antipolar orthorhombic (Pbca) ZrO2 with Al on 6.25% of the cation sites and compensating vacancies on 1.56% of the O sites, stress-free, one quasi-random Zr30Al2O63 cell by DFT-PBEsol (remark: not checked against measurements) → calculated VBM–CBM gap (counting any defect levels) 3.61 eV
polar o-HfO$_{2}$ with 3.12% of the cations replaced by Ca and 1.56% of the O sites left vacant as compensation, (111) film, biaxial strain ε = -1%, one quasi-random cation arrangement in a Hf$_{31}$CaO$_{63}$ cell by HSE06 on r2SCAN+rVV10 geometries (remark: not checked against measurements) → calculated VBM–CBM gap (counting any defect levels) 5.23 eV
wurtzite-type Al$_{0.83}$Sc$_{0.17}$N containing O at 12.5% of anion sites and charge-balancing cation vacancies at 4.17% of cation sites, zero stress, one Al$_{38}$Sc$_{8}$N$_{42}$O$_{6}$ special quasirandom structure (SQS) by DFT-HSE06 (remark: this method missed its lab check) → calculated VBM–CBM gap (counting any defect levels) 4.47 eV
polar orthorhombic (Pca21) HfO2 with B on 6.25% of the cation sites and compensating vacancies on 1.56% of the O sites, stress-free, one quasi-random Hf30B2O63 cell by DFT-HSE06 (remark: not checked against measurements) → calculated VBM–CBM gap (counting any defect levels) 5.65 eV
180° wall between polar domains on the (11$\bar{2}$0) plane of wurtzite BN, armchair inversion domain boundary by HSE06 on r2SCAN+rVV10 geometries (remark: not checked against measurements; small changes of the gap are unreliable) → calculated VBM–CBM gap (of a single domain, on the supercell's k-mesh) 6.50 eV, calculated VBM–CBM gap (with the walls, on the supercell's k-mesh) 6.48 eV, ΔE$_{VBM}$ relative to a single domain -0.03 eV, CBM relative to the single-domain CBM -0.05 eV
rutile cell of 8 TiO$_{2}$ formula units with 2 Ti replaced with In and 1 O atom removed, stress-free orthorhombic cell (Imm2), most stable ordering examined by DD-PBE0 on r2SCAN+rVV10 geometries (remark: not checked against measurements) → calculated VBM–CBM gap 3.89 eV
polar o-ZrO$_{2}$ with 6.25% of the cations replaced by Sc and 1.56% of the O sites left vacant as compensation, (111) film, biaxial strain ε = +2%, one quasi-random cation arrangement in a Zr$_{30}$Sc$_{2}$O$_{63}$ cell by r2SCAN+rVV10 (remark: not checked against measurements) → calculated VBM–CBM gap (counting any defect levels) 3.86 eV
wurtzite-type GaN with magnesium substituted on 4.17% and niobium on 2.08% of the cation sites, zero stress, one Ga$_{45}$Mg$_{2}$NbN$_{48}$ special quasirandom structure (SQS) by DFT-PBEsol (remark: the same calculation in HSE06 missed its lab check) → calculated VBM–CBM gap (counting any defect levels) 1.85 eV
Te-substituted anatase TiO$_{2}$ (2 Te on Ti sites per 8 formula units), single quasirandom supercell with P$\bar{1}$ symmetry at zero stress by DFT-PBEsol (remark: not checked against measurements) → calculated VBM–CBM gap 2.05 eV
Al,Y-codoped t-ZrO$_{2}$ (P42/nmc) with 3.12% Al and 3.12% Y on the cation sublattice and 1.56% of O sites vacant for charge compensation, zero stress, one Zr$_{30}$AlYO$_{63}$ special quasirandom structure (SQS) by DFT-PBEsol (remark: not checked against measurements) → calculated VBM–CBM gap (counting any defect levels) 3.93 eV
wurtzite AlN with In on 16.7% of the cation sites, (0001) film at 0% biaxial strain, one quasi-random Al40In8N48 cell, uniform polarization reversal through the layered hexagonal structure by HSE06 on r2SCAN+rVV10 geometries → calculated VBM–CBM gap (at the transition state) 3.68 eV
wurtzite AlN with Zn on 18.8% of the cation sites and compensating vacancies on 6.25% of the N sites, stress-free, one quasi-random Al39Zn9N45 cell by DFT (LDA) (remark: the same calculation in HSE06 missed its lab check) → calculated VBM–CBM gap (counting any defect levels) 1.08 eV
α-PbO$_{2}$-type TiO$_{2}$ supercell of 8 formula units with 1 Ti replaced by Mg and another 1 by W, space group C2, fully optimized lattice, most stable atomic arrangement found by HSE06 on r2SCAN+rVV10 geometries (remark: not checked against measurements; the α-PbO2-type cell's phonons weren't tested) → calculated VBM–CBM gap 3.91 eV
180° wall between polar domains on the (10$\bar{1}$0) plane of wurtzite AlP, zigzag-oriented inversion boundary, IDB* structure by r2SCAN+rVV10 (remark: not checked against measurements; small changes of the gap are unreliable) → calculated VBM–CBM gap (of a single domain, on the supercell's k-mesh) 2.30 eV, calculated VBM–CBM gap (with the walls, on the supercell's k-mesh) 2.27 eV, ΔE$_{VBM}$ relative to a single domain 0.01 eV, CBM relative to the single-domain CBM -0.01 eV
monoclinic (P21/c) Hf0.5Zr0.5O2 with Ba on 3.12% of the cation sites and compensating vacancies on 1.56% of the O sites, clamped to the polar phase's (001) plane at 0% biaxial strain, in its own lowest orientation, one quasi-random Zr16Hf15BaO63 cell by DFT (LDA) (remark: not checked against measurements) → calculated VBM–CBM gap (counting any defect levels) 3.73 eV
tetragonal (P42/nmc) HfO2 with Si on 18.8% of the cation sites, stress-free, one quasi-random Hf26Si6O64 cell by HSE06 on r2SCAN+rVV10 geometries (remark: not checked against measurements; the tetragonal cell is distorted, and is tetragonal only on average) → calculated VBM–CBM gap (counting any defect levels) 5.77 eV
t-phase HfO$_{2}$ (P42/nmc) with 6.25% Er (cation-site basis) and 1.56% compensating O vacancies (O-site basis), on a (001) polar-phase template at 0% epitaxial strain, in its own energetically favored orientation, one Hf$_{30}$Er$_{2}$O$_{63}$ quasirandom configuration by HSE06 on r2SCAN+rVV10 geometries (remark: not checked against measurements; the tetragonal cell is distorted, and is tetragonal only on average; 4f levels left out) → calculated VBM–CBM gap (counting any defect levels) 6.10 eV
La,Al-codoped t-HfO$_{2}$ (P42/nmc) with 6.25% La and 6.25% Al on the cation sublattice and 3.12% of O sites vacant for charge compensation, zero stress, one Hf$_{28}$La$_{2}$Al$_{2}$O$_{62}$ special quasirandom structure (SQS) by HSE06 on r2SCAN+rVV10 geometries (remark: not checked against measurements; the tetragonal cell is distorted, and is tetragonal only on average) → calculated VBM–CBM gap (counting any defect levels) 5.66 eV
polar o-HfO$_{2}$ with 3.12% of the cations replaced by Mg and 1.56% of the O sites left vacant as compensation, (001) thin film, in-plane biaxial strain -3%, one Hf$_{31}$MgO$_{63}$ quasirandom supercell, homogeneous ferroelectric switching along the polar/spacer layer-exchange path by HSE06 on r2SCAN+rVV10 geometries → calculated VBM–CBM gap (at the transition state) 5.64 eV
polar o-HfO$_{2}$ with 12.5% of the cations replaced by Eu and 3.12% of the O sites left vacant as compensation, zero stress, one Hf$_{28}$Eu$_{4}$O$_{62}$ special quasirandom structure (SQS) by r2SCAN+rVV10 (remark: not checked against measurements; 4f levels left out) → calculated VBM–CBM gap (counting any defect levels) 4.22 eV
polar orthorhombic (Pca21) Hf0.25Zr0.75O2 with uncompensated vacancies on 4.69% of the O sites, stress-free, one quasi-random Zr24Hf8O61 cell by DFT-HSE06 (remark: not checked against measurements) → calculated VBM–CBM gap (counting any defect levels) 2.14 eV
MgO/CaO superlattice (rock salt, (001) orientation), P4/mmm phase, 3/1 cation-layer periodicity, no external stress by DFT (LDA) (remark: not checked against measurements) → calculated VBM–CBM gap 4.03 eV
antipolar Pbca phase of ZrO$_{2}$ with Ba substituted on 3.12% of the cation sites and 1.56% of the O sites vacant for charge compensation, on a (111) polar-phase template at +1% epitaxial strain, in its own energetically favored orientation, one Zr$_{31}$BaO$_{63}$ quasirandom configuration by HSE06 on r2SCAN+rVV10 geometries (remark: not checked against measurements) → calculated VBM–CBM gap (counting any defect levels) 5.29 eV
t-phase Hf$_{0.5}$Zr$_{0.5}$O$_{2}$ (P42/nmc) with 18.8% La (cation-site basis) and 4.69% compensating O vacancies (O-site basis), zero stress, one Hf$_{13}$Zr$_{13}$La$_{6}$O$_{61}$ special quasirandom structure (SQS) by DFT-HSE06 (remark: not checked against measurements; the tetragonal cell is distorted, and is tetragonal only on average; nearer to cubic than to tetragonal) → calculated VBM–CBM gap (counting any defect levels) 5.22 eV
wurtzite AlN with Mg on 25% of the cation sites and Ta on 12.5% of the cation sites, (0001) film at -3% biaxial strain, one quasi-random Al30Mg12Ta6N48 cell by DFT-PBEsol (remark: the same calculation in HSE06 missed its lab check) → calculated VBM–CBM gap (counting any defect levels) 1.42 eV
wurtzite GaN doped with 16.7% Gd on the cation sites, (0001) film, biaxial strain ε = -1%, one quasi-random cation arrangement in a Ga$_{40}$Gd$_{8}$N$_{48}$ cell by DFT-r2SCAN (remark: the same calculation in HSE06 missed its lab check; 4f levels left out) → calculated VBM–CBM gap (counting any defect levels) 2.25 eV
180° wall between polar domains on the (31$\bar{4}$0) plane of wurtzite BeO, IDB* with kinks 3.5 u.c. apart, migration step = shift of the existing kinks by HSE06 on r2SCAN+rVV10 geometries (remark: not checked against measurements; small changes of the gap are unreliable) → calculated VBM–CBM gap (of a single domain, on the supercell's k-mesh) 9.65 eV, calculated VBM–CBM gap (with the walls, on the supercell's k-mesh) 9.56 eV, ΔE$_{VBM}$ relative to a single domain 0.07 eV, CBM relative to the single-domain CBM -0.02 eV
polar orthorhombic (Pca21) ZrO$_{2}$ with Si on 6.25% of the cation sites, (001) thin film, in-plane biaxial strain -3%, one Zr$_{30}$Si$_{2}$O$_{64}$ quasirandom supercell, homogeneous ferroelectric switching along the polar/spacer layer-exchange path by HSE06 on r2SCAN+rVV10 geometries → calculated VBM–CBM gap (at the transition state) 5.63 eV
wurtzite GaN doped with 8.33% Sc on the cation sites, (0001) film, equibiaxial strain -1%, one SQS realization (Ga$_{44}$Sc$_{4}$N$_{48}$), lowest unconstrained path found for polarization switching in 48 f.u. by HSE06 on r2SCAN+rVV10 geometries → calculated VBM–CBM gap (at the transition state) 3.37 eV
zinc blende GaN with Sc on 66.7% of the cation sites, stress-free, one quasi-random Sc32Ga16N48 cell by DFT-PBEsol (remark: the same calculation in HSE06 missed its lab check) → calculated VBM–CBM gap (counting any defect levels) 2.51 eV
wurtzite-type AlN with boron substituted on 12.5% and gadolinium on 12.5% of the cation sites, zero stress, one Al$_{36}$B$_{6}$Gd$_{6}$N$_{48}$ special quasirandom structure (SQS) by DFT-HSE06 (remark: this method missed its lab check; 4f levels left out) → calculated VBM–CBM gap (counting any defect levels) 3.74 eV
Sr$_{3}$Ti$_{2}$O$_{7}$ in the Ruddlesden-Popper structure, (001)-oriented film under +0.5% biaxial strain, space group I4/mmm by DD-PBE0 on r2SCAN+rVV10 geometries (remark: not checked against measurements) → calculated VBM–CBM gap 3.57 eV